Calculated properties

Sr13Ir2 (P-1) was studied in DFT (r2SCAN), where its ΔHf equals -0.1 eV/atom.
La2Mg4RhIr (Amm2) was studied in DFT (r2SCAN), where its L* equals 78, its CIE a* equals -1, its yellowness (b*) equals 1 and its CIELAB chroma C* equals 1.
TiMnAu4 (P4/mmm) was studied in DFT (r2SCAN), where its Vzz(Ti) equals 1.49 ×10²¹ V/m², its (Vxx − Vyy)/Vzz at the Ti site equals 0.00, its magnitude of e²qQ/h at the Ti site equals 8.88 MHz, its highest nuclear quadrupole resonance frequency of titanium equals 1.90 MHz, its Vzz(Mn) equals -0.17 ×10²¹ V/m² and its (Vxx − Vyy)/Vzz at the Mn site equals 0.00.
C10H10Cl6N2O2U (P-1) was studied in r²SCAN+rVV10, where its second-order elastic constant C11 equals 21.3 GPa, its second-order elastic constant C12 equals 9.5 GPa, its second-order elastic constant C13 equals 10.6 GPa, its second-order elastic constant C22 equals 24.2 GPa, its second-order elastic constant C23 equals 14.7 GPa and its second-order elastic constant C33 equals 17.7 GPa.
ScMg3Cu4 (P4/mmm) was studied in DFT (r2SCAN), where its Mg–Cu nearest-neighbor distance equals 2.73 Å and its Sc–Cu nearest-neighbor distance equals 2.74 Å.
Within r²SCAN+rVV10, C13H11F6N4P (P21/m) is found to have a C–H nearest-neighbor distance of 1.07 Å, a C–N nearest-neighbor distance of 1.32 Å and a P–F nearest-neighbor distance of 1.61 Å.
NaFeVTe3 (P21/m) was studied in DFT (r2SCAN), where its site-resolved magnetic moment (Fe) equals 3.18 μ_B and its site-resolved magnetic moment (V) equals -1.96 μ_B.
Within DFT (r2SCAN), Ca3C3I2 (Cmcm) is found to have an E_hull of 90 meV per atom, an energy of cohesion of 4.74 eV/atom, a D_calc of 3.80 g/cm^3 and a ΔEf with SOC of -0.778 eV/atom.